Computed values

When AlICl6 [#4] is calculated with DSH, the calculated widest gap in the density of states around EF is 4.908 eV and the calculated energy separation between the highest filled and lowest empty states is 4.908 eV.